We ran r2SCAN on a Zn atom (bonded to 4 O; 2.16 Å from the defect) at an O vacancy holding one H (charge +1; as H on metal; the missing O was bonded to 2 In and 2 Zn; nearest metals In at 2.0 Å, Zn at 2.2 Å, In at 2.2 Å, Zn at 2.3 Å and Ga at 3.4 Å) in low-density a-InGaZnO$_4$ model with ρ = 5.24 g·cm⁻³ (remark: not checked against measurements; a learned potential made the glass; without the cell's charged background, about 0.2 eV higher per unit of positive charge; with the core hole its sign may differ) and found that its initial-state Zn 1s binding-energy shift (relative to its element's mean in the defect-free film) is 0.44 eV and its initial-state Zn 1s binding-energy shift (relative to the same atom without the defect) is 0.51 eV.